First-principles data

[rVV10] TaIn2F8 in C2/m: ΔHf = -2.74 eV/atom
[MACE-MPA-0 (machine-learned potential)] ordered AgIn2.5Al0.5 in I4/mmm: VRH shear modulus G = 4.91 GPa, Young's modulus E in the Hill approximation = 14.23 GPa, elastic constant C11 = 55.28 GPa, elastic constant C12 = 45.56 GPa, elastic constant C13 = 42.56 GPa, elastic constant C33 = 52.60 GPa